Simulation summary

HfMo3C2N2 (P3m1) by HSE06 (remark: doubtful: it includes the strain energy of another functional's geometry) => formation energy -0.3 eV/atom
Ta2NbAsP2 (Amm2) by r2SCAN+SOC => formation energy -0.9 eV/atom
KAgAl2S4 (I-42m) by r2SCAN => formation energy -1.1 eV/atom
Ta4AuSiC2 (P-6m2) by HSE06 => formation energy -0.6 eV/atom
AgAuCuSbSe4 (I-4) by PET-MAD-S 1.6 (machine-learned potential) => formation energy -0.1 eV/atom
Pb4CdS5 (R-3m) by PBEsol => formation energy -0.6 eV/atom
Hf4CN2 (I-4m2) by PBEsol => formation energy -1.4 eV/atom
Ti3Ta (Cmcm) by WC (remark: doubtful: it includes the strain energy of another functional's geometry) => formation energy 0.0 eV/atom
ZnCd4SSe4 (Imm2) by LDA => formation energy -0.6 eV/atom
Pd3AuZn4 (P4/mmm) by r2SCAN => formation energy -0.5 eV/atom
ZnAl2SnP4 (I-42m) by LDA (remark: doubtful: it includes the strain energy of another functional's geometry) => formation energy -0.4 eV/atom
GeGaAsS (P3m1) by r2SCAN+D3(BJ) => formation energy -0.4 eV/atom
TiMo2N (P4/nmm) by LDA => formation energy -1.0 eV/atom
Sr2ZnCuO4 (Amm2) by HSE06 => formation energy -1.9 eV/atom
ScGe2SbS5 (Cm) by MS2 (remark: doubtful: it includes the strain energy of another functional's geometry) => formation energy -0.7 eV/atom
Ba3La (Pmm2) by r2SCAN => formation energy 0.2 eV/atom
BaAl2Te4 (Cccm) by PBEsol => formation energy -0.9 eV/atom
LaAg4Ga2 (I4/mmm) by HSE06 => formation energy -0.2 eV/atom
LiRu2B2 (P4/mbm) by r2SCAN => formation energy -0.4 eV/atom
W2O2IBr3 (P1) by rVV10 (remark: doubtful: it relaxed to a cell whose proportions differ from the given one's by over 8%) => formation energy -1.2 eV/atom
Y2AuZn (P4/mmm) by r2SCAN => formation energy -0.7 eV/atom
Hg3ZnSeTe3 (Pmm2) by rev-vdW-DF2 => formation energy -0.2 eV/atom
Cd3Zn5S5Se3 (P3m1) by LAK (remark: doubtful: it includes the strain energy of another functional's geometry) => formation energy -0.9 eV/atom
SrPtGa2 (R-3m) by rVV10 (remark: doubtful: it includes the strain energy of another functional's geometry) => formation energy -0.6 eV/atom
CsRbHOCl (P1) by SevenNet-l3i5 (machine-learned potential) => formation energy -1.6 eV/atom
Ti2SSeTe2 (P3m1) by r2SCAN+D3(BJ) => formation energy -1.0 eV/atom
YPdLi4 (F-43m) by PET-MAD-S 1.6 (machine-learned potential) => formation energy -0.1 eV/atom
SiBiTe3 (R-3) by HSE06+D3(BJ) => formation energy -0.2 eV/atom
FrYTe2 (P6_3/mmc) by PET-MAD-S 1.6 (machine-learned potential) => formation energy -1.6 eV/atom
ZrRuPdGa (I-4m2) by r2SCAN => formation energy -0.7 eV/atom
Sc3TiIr4 (P4/mmm) by AM05 (remark: doubtful: it includes the strain energy of another functional's geometry) => formation energy -0.9 eV/atom
Nb3Zn2In (P4/mmm) by PBEsol => formation energy 0.0 eV/atom